Simulation summary

| Crystal | Case | Functional | Remark | IP (average of both sides) [eV] | Electron affinity referenced to the mean vacuum level of the two surfaces [eV] | Calculated energy gap (counting any surface states) [eV] |
|---|---|---|---|---|---|---|
| freestanding (1̄11)-oriented monoclinic HfO₂ (P21/c) thin film with a thickness of 8 cation layers | 4 O removed per 44 Å² of each surface, with 2 F added in place of each | r²SCAN+rVV10 | not checked against measurements; the k-mesh can miss a band edge | 9.98 | 5.38 | 4.61 |
| a free-standing (010) film of 8 cation layers cut from polar orthorhombic (Pca21) Hf0.5Zr0.5O2 | polar axis c, Hf and Zr in alternate planes, with 2 × (O replaced by 2 F) on each face per 27 Å² cell | one-shot HSE06 on r²SCAN+rVV10 orbitals and geometries | not checked against measurements; the k-mesh can miss a band edge | 8.47 | 2.78 | 5.69 |